With PBEsol, we obtain for the (010) surface plane of Cu2GeS3 (Fdd2) (5.6 Å thick film) (remark: doubtful) a work function Φ of 5.2 eV.
With HSE06, we obtain for the (11-20) surface plane of WN2 (tungsten nitride) (P6422) (12.6 Å thick film) a work function Φ of 5.4 eV.
With r²SCAN+SOC, we obtain for the (100) surface of Cu8Ge (I4/mmm) (3.8 Å film) a work function Φ of 4.2 eV.
Calculations on the (110) surface plane of Cr3CAs (Cmcm) (11.2 Å thick film) with r²SCAN (remark: not the ground state; doubtful) yield a work function Φ of 4.1 eV.
With HSE06, we obtain for the (100) surface plane of Pt2GeSn (Pmmn) (6.0 Å thick film) (remark: doubtful) a work function Φ of 4.7 eV.
With r²SCAN, we obtain for the (010) surface of Sn5GeSe6 (C2/m) (6.2 Å film) a work function Φ of 4.3 eV.
With r²SCAN, we obtain for the (110) surface of MnFe2Ge (F-43m) (4.0 Å film) a work function Φ of 4.3 eV.
Calculations on the (100) surface plane of intermetallic Ca2Ni2Zn (Immm) (8.2 Å thick film) with PBEsol yield a work function Φ of 3.2 eV.